Simulation summary

When beta-GaS (P63/mmc) (+2.25% uniaxial strain along [0001]) is calculated with vdW-DF-C09, the energy relative to the unstrained structure is 1.065 meV atom⁻¹ and the stress along the uniaxial loading direction (positive for tension) is 0.660 GPa.

We ran SOGGA on W2MoPt (P4/mmm) and found that its E$_{form}$ is 0.0 eV per atom.